{"formula": "AgAlS2(101) on a Ba2In2O5(100) substrate", "xc": "r2SCAN+rVV10", "separation work [J/m2]": 2.22, "minimum interfacial distance [Å]": 1.71, "interfacial dipole energy [eV]": 0.989}
{"formula": "I41/amd HfSiO4(110) on Fm-3m BaSe(100)", "xc": "r2SCAN+rVV10", "separation work [J/m2]": 0.524, "minimum interfacial distance [Å]": 2.69, "interfacial dipole energy [eV]": 1.42}
{"formula": "hexagonal La(0001) on a LaP(100) substrate", "xc": "r2SCAN+rVV10", "remark": "this method failed a lab check: work of separation", "separation work [J/m2]": 1.49}
{"formula": "P42/mnm RuO2(110) on Cmcm CaTi2O4(001), fit 2", "xc": "r2SCAN+rVV10", "separation work [J/m2]": 2.61, "minimum interfacial distance [Å]": 1.76, "Φ(RuO2) − Φ(CaTi2O4) [eV]": 2.61}
{"formula": "Na(110) on a Ho(10-11) substrate, coincidence cell 2", "xc": "r2SCAN+rVV10", "separation work [J/m2]": 1.00, "minimum interfacial distance [Å]": 3.43, "Φ(Na) − Φ(Ho) [eV]": -0.380}
{"formula": "Au(001)/Al2SiO5(101) stack", "xc": "r2SCAN+rVV10", "remark": "this method failed a lab check: a work of adhesion's change between two substrates", "ideal work of separation (W_sep) [J/m2]": 0.820, "work of adhesion (lesser of the work of separation and twice the metal surface energy) [J/m2]": 0.820, "wetting angle [°]": 114}
{"formula": "LaN(100) on a SrTiO3(110) substrate, coincidence cell 2", "xc": "r2SCAN+rVV10", "separation work [J/m2]": 0.761, "minimum interfacial distance [Å]": 2.49, "interfacial dipole energy [eV]": -0.971}
{"formula": "tetragonal HfO2(100) on a BP(110) substrate", "xc": "r2SCAN+rVV10", "separation work [J/m2]": 1.42, "minimum interfacial distance [Å]": 1.39, "interfacial dipole energy [eV]": -1.65}